## Hf4InC2Se (P-6m2)
PET-OMAD-S (machine-learned potential) results
Hill shear modulus: 94.76 GPa
E$_{VRH}$: 232.1 GPa
elastic stiffness coefficient c$_{11}$: 265.9 GPa
elastic stiffness coefficient c$_{12}$: 73.01 GPa
elastic stiffness coefficient c$_{13}$: 81.42 GPa
elastic stiffness coefficient c$_{33}$: 260.5 GPa

## AgIn$_{3}$P$_{2}$Se$_{2}$ (No. 115)
vdW-DF3-opt1 results
cell volume per atom: 26.7 Å^3/atom